Formula  Symmetry  Case  Method  Ionization energy [eV]
In₂Ga₃Sb₅ (100) surface  #119  8.9 Å thick film  hybrid DFT (HSE06)  4.84
RbNa₂NiO₂ (100) surface  #139  6.9 Å thick film  hybrid DFT (HSE06)  3.20